Simulation summary

[DFT-r2SCAN] strontium ferrate(IV) (SrFeO3) [P6_3/mmc]: volume = 11.4 A^3/atom
[DFT-r2SCAN] MoTi5Zr3 [P-62m]: density ρ = 5.82 g/cc, formation energy with respect to competing phases = 121 meV per atom, cohesive energy per atom = 5.03 eV per atom, N(E_F) = 1.01 per eV per atom